Computed values

## Al replacing Ru at the Σ7 (321) symmetric tilt boundary about [1̄11] in CsCl-type RuAl, antisite coverage of 1 atom per 1.00 nm²
r²SCAN results
remark: not checked against measurements
ΔE_seg for the lowest-energy segregation site, bulk RuAl substitutional reference (negative = attractive): -0.47 eV